DFT results

| compound | symmetry | case | theory | remark | formation energy [eV] |
|---|---|---|---|---|---|
| Sn3SiC4 | P-43m | neutral Si vacancy, 32-atom cell, from the pure elements | GGA-PBE | doubtful: it includes the strain energy of another functional's geometry | 8.1 |